| Formula | Space group | Case | Method | Remark | Result |
|---|---|---|---|---|---|
| substitutional Mg at a site 4.0 Å below the Rh(110) surface | - | - | r2SCAN+rVV10 on rescaled rev-vdW-DF2 geometries | the same calculation in rev-vdW-DF2 missed its lab check on pure metals | formation energy of substitutional Mg on the Rh site (referenced to the elemental solids) -0.89 eV; energy of segregation from the corresponding site 5.2 Å deep to this site (negative if favorable) -0.06 eV |
| the (20-21)[1-210] symmetric tilt grain boundary in hcp Ti | - | - | r2SCAN + Landauer transport | this method missed its lab check; the boundary changed form in its last relaxation | specific resistance of the spin-up channel 3.12 fΩ m²; spin-down RA product 3.51 fΩ m² |
| amorphous oxide with a metal composition of In:Ga:Zn = 1:2:1 | - | O atom (bonded to 3 Ga; to 1 In and 3 Ga without the defect; 3.79 Å from the defect) at interstitial H (charge +1; as a hydroxyl; nearest metals Ga at 2.5 Å, Ga at 2.5 Å, In at 2.6 Å, Ga at 2.9 Å and Ga at 3.3 Å) | LAK on r2SCAN geometries | such values missed their lab check; a learned potential made the glass | oxygen-17 quadrupolar coupling C_Q 4.15 MHz |
| Zn at the (10-12)[1-210] symmetric tilt grain boundary of hcp Ru | - | one segregated atom for every 0.69 nm² of boundary | RPBE | the same calculation in r2SCAN missed its lab check | solute binding energy at the most stable site relative to a substitutional site in bulk Ru, negative if bound -0.48 eV |
| decomposition of chemisorbed or physisorbed CH<sub>2</sub>NH to surface-bound CH<sub>2</sub>N and H on Al/Rh-terminated RhAl(110) | - | - | RPBE//rev-vdW-DF2 | not checked against measurements | reaction energy with each species adsorbed separately -0.28 eV |
| third transition state in the aqueous cleavage of the Hf-O bond of Hf(OH)3-OZr(OH)3 (a cluster model of doped or mixed HfO2) by H2O2 (keeping its O-O bond) | - | 3 further explicit waters, etchant at 1 mol/L, a path on which the metal first binds the new group; at this point: Hf-O forms and 2 H transfers | ωB97M-V/SMD//B3LYP-D4 | - | Hf-O WBO (bond to leaving group) 0.49; IAO partial charge of the central Hf 1.70 e; net atomic charge of the leaving O from IAO population analysis -0.82 e; forming-bond Hf–O Wiberg index 0.47 |
| GaN | P6<sub>3</sub>mc | inversion domain boundary described by Holt's model, with (10-10) boundary plane,, translation state displaced in-plane from the ideal structure, recurring with a period of 30 Å | HSE06 on r2SCAN geometries | not checked against measurements | calculated decrease in band gap 1.301 eV; valence band edge shift with respect to the perfect crystal 1.221 eV; CBM shift relative to the perfect crystal -0.079 eV; calculated band gap of the unfaulted crystal 3.214 eV |
| MgF<sub>2</sub>(110) | - | reaction Mg(NH3)2* + 2 F* → Mg vacancy + MgF2(NH3)2(g) at a top Mg atom (originally bonded to 5 F), cell area 1.58 nm² | ωB97M-V//r2SCAN+rVV10 | not checked against measurements; a state may be metastable | E<sub>des</sub>(etch product) 5.21 eV |
| gaseous MoCl4(OEt) | - | name: tetrachloro(ethoxo)molybdenum | ωB97M-V//ωB97X-D3(BJ) | the ion is at best metastable | energy of the optimised cation relative to the vertically ionised molecule -0.34 eV |
| gaseous SnHI | - | name: hydridoiodotin | PBE0-D3(BJ)//ωB97X-D3(BJ) | not checked against measurements; probably a little low, as the bonds to iodine come out too short | E(neutral) − E(anion) with both at the neutral equilibrium geometry 1.43 eV; vertical detachment energy (VDE) of the anion 1.62 eV |
| single Ir adatom on the Ir(111) surface | - | - | RPBE | the same calculation in r2SCAN+rVV10 missed its lab check on barriers | lowest hopping diffusion barrier 0.367 eV |
| Al<sub>2</sub>Cu | I4/mcm | bromine trapped by the copper vacancy, Br neighbors: 6 Al + 2 Cu, one Al relocated (Al site → Cu site), incl. vacancy formation energy, μ(Br) from Br<sub>2</sub>(g), μ(Cu) from elemental Cu | r²SCAN | not checked against measurements | energy of solution ΔE<sub>sol</sub> (ZPE not included) 2.53 eV; ZPE-corrected solution energy 2.54 eV |
| aqueous cleavage of the Si-O bond of Si(OSi(OH)3)2F-OSi(OH)3 (a cluster model of SiO2) by HF2⁻ | - | microsolvated by 3 extra waters, 1 mol/L etchant, associative route | ωB97M-V/SMD//B3LYP-D4 | this method missed its lab check | G(reactant complex) − G(separated reactants) at 25 °C -12.9 kJ/mol; Gibbs free energy difference ΔG at 25 °C of transition state 1 (Si-F formation accompanied by H transfer) with respect to the sum of the isolated reactants 39.2 kJ/mol; Gibbs energy change from the separated reactants to the first intermediate (adduct) at 25 °C 15.0 kJ/mol; free energy of the hydrogen-transfer transition state TS2 with respect to the isolated reactants at 25 °C 26.2 kJ/mol; free energy of intermediate 2 (an adduct) with respect to the isolated reactants at 25 °C 19.6 kJ/mol; TS3 free energy vs. free reactants (Si-O bond rupture, 25 °C) 30.7 kJ/mol |
| vacant O site near the junction of GeO<sub>2</sub> with the (001) surface of Ge | - | 2-coordinated site (all Ge) in amorphous GeO<sub>2</sub>, 4.9 Å away from interface 2 | r²SCAN | one site in one model; not converged with the cell's size; the same calculation in HSE06 missed its lab check | effective correlation energy U_eff at charge state +1 -0.03 eV; effective correlation energy U_eff at charge state 0 1.18 eV |
| the gas-phase dissociation GaHBr2⁺ → GaHBr⁺ + Br | - | - | ωB97M-V//ωB97X-D3(BJ) | not checked against measurements | reaction energy for dissociation at 0 K 0.88 eV |
| amorphous InGaZnO4 with 6.9 OH per nm² | - | Mo atom (bonded to 2 O and 2 Cl, and to 2 O of the surface) of intact adsorbed MoO2Cl2, coverage 0.86 per nm² | r2SCAN on r2SCAN+rVV10 geometries | one small patch, and a learned potential made the glass; the surface is metastable, as it has a lower form; partly dissociated, with a bond stretched by over 18%; at best metastable, as a reacted form is lower; a bond of the surface opens; less sure, as electrons probably drifted into a level that the hole pulls down | net Bader charge of the core-ionized molybdenum atom, core-hole charge included 2.29 e; number of electrons gained by the adsorbate on core-hole formation from Bader analysis, which overestimates the charge transfer 0.59 |
| monoclinic (P21/c) ZrO2 with Lu on 6.25% of the cation sites and compensating vacancies on 1.56% of the O sites | - | clamped to the polar phase's (001) plane at 0% biaxial strain, in its own lowest orientation, one quasi-random Zr30Lu2O63 cell | r2SCAN+rVV10 | - | mean atomic charge of Lu from Bader analysis 2.20 e; mean atomic charge of Zr from Bader analysis 2.68 e; mean atomic charge of O from Bader analysis -1.34 e |
| gaseous nHexNH2 | - | name: hexylamine | ωB97M-V without VV10//ωB97X-D3(BJ) | - | net dipole moment 1.25 D; isotropic static electronic polarizability 13.2 Å^3 |
| Na2Tl | C2221 | r2SCAN structure, axes a < c < b | PBEsol + Boltzmann transport with a constant mean free path | the same calculation in r2SCAN missed its lab check | initial slope dρ_H/dB of the ordinary Hall resistivity for B ∥ a at 295 K (negative if electron-like) 34.1 ×10⁻¹⁰ m³/C; low-field Hall coefficient R<sub>0</sub> for H ∥ b at T = 295 K -70.1 ×10⁻¹⁰ m³/C; ordinary weak-field Hall coefficient at 295 K with the field along the c axis (negative for electron-like carriers) -70.2 ×10⁻¹⁰ m³/C; directional mean of the ordinary Hall coefficient for ω<sub>cτ</sub> ≪ 1 at 295 K (R<sub>H</sub> < 0 for electrons) -35.4 ×10⁻¹⁰ m³/C |
| Os<sub>4</sub>La<sub>7</sub>C<sub>9</sub> | C2/m | crystal structure from r²SCAN, cell edges b, c, a in order of increasing length | PBEsol + Boltzmann transport with a constant mean free path | the same calculation in r2SCAN missed its lab check | n<sub>H</sub>(295 K) from the magnitude of the mean Hall coefficient 0.529 ×10²² cm⁻³; Hall mobility per nm of mean free path at 295 K 2.33 cm2/V·s |
| gaseous GeCpCl3 | - | name: trichloro(cyclopentadienyl)germane | ωB97M-V//ωB97X-D3(BJ) | - | energy of the optimised cation relative to the vertically ionised molecule -0.34 eV; E(anion, optimized) − E(anion, neutral geometry) -1.21 eV |
| Al5Mo | R-3c | jump of one host Al atom into a neighboring Al vacancy, 2.79 Å jump with fractional vector -0.66, -0.34, 0, from the 18e Al site to an equivalent one | r2SCAN + a wind-force scattering model | this method missed its lab check; its sign is often wrong in transition metals | K (= Z*<sub>w</sub>·ρ, j ∥ jump direction, negative along the electron flow) -28 μΩ·cm |
| sinoite (Si<sub>2</sub>N<sub>2</sub>O) | - | migration of the titanium interstitial, path: the lowest for long-range travel along one line, charge +2 | HSE | not checked against measurements | migration energy 0.86 eV |
| IrSi | Pnma | carbon trapped by the iridium vacancy, C coordinated by 3 Si and 1 Ir | r²SCAN | - | shortest C-Si interatomic distance 1.88 angstrom; shortest C-Ir interatomic distance 2.07 angstrom; distance from C to the nearest ideal Ir lattice site (vacant) 1.07 angstrom |